r2SCAN+rVV10 with independent particles and HSE06's gap, at long wavelengths gives NaSi<sub>2</sub>N<sub>3</sub> (Cmc2<sub>1</sub>) (gap: HSE06, wavelength: 589, thickness: 500) a long-wavelength refractive index (IPA) of 1.93 and an IPA birefringence Δn(0) in the static limit of 0.051. an optimally tuned hybrid (PBE-based, with a spin-orbit correction) gives Pd2I3Br (P-1) an excess of the minimum direct energy gap over E<sub>g</sub> as predicted by the optimally tuned hybrid of 0.04 eV. r2SCAN gives MnCo<sub>2</sub>Pt (P-6m2) a cell volume per atom of 13.0 A^3/atom. strained cells' levels (r2SCAN, without spin-orbit coupling) gives CsInAs<sub>4</sub> (C2) (temperature: 600, bands: hse06, carriers: electrons, doping: 19) an electron deformation potential of 2.1 eV.